DFT results

When the 193Ir Mössbauer spectrum of CaIr2Al9 in P6/mmm is calculated with r²SCAN, the isomer shift against Ir metal (Ir) is 1.06 mm/s. We ran r²SCAN on the 193Ir Mössbauer spectrum of KBaIrH6 in F-43m and found that its isomer shift against Ir metal (Ir) is 0.35 mm/s and its quadrupole splitting (Ir) is 0.00 mm/s.